{"compound": "triclinic V₉Te₈(100) slab", "space_group": "P1", "system": "outermost layer 2 Te, subsurface V, from the bulk band edges", "method": "DFT-r2SCAN", "conduction band minimum below the vacuum level [eV]": 4.7}